Formula, Space group, Method, Result
NbIO6, P21/c, r²SCAN+D4, magnetic moment 0.00 μ_B/atom
BaSi2P2ON6, Pmn21, DFT (r2SCAN), magnetic moment 0.00 μ_B/atom
sulvanite copper niobium selenide, P-43m, an optimally tuned hybrid (PBE-based), tuned short-range exact-exchange mixing parameter 25.7 %; WF spread Ω for the orbital used to tune the hybrid 2.59 Å²
C dopant in Al20Ga26B2N48 under an applied strain of −1.5%, -, HSE (32% exact exchange) with Kumagai-Oba charge correction, energy depth of the (+/−) defect level 0.512 eV; correlation energy (U) -0.0138 eV